crystal	symmetry	functional	remark	result
Si2CGe	P-6m2	DFT (LDA)	-	V/N 19.9 Å3/atom
Ge2ZrTiO6	P4mm	DFT (LDA)	without LO-TO splitting	highest-frequency Γ mode without LO–TO splitting 884 cm-1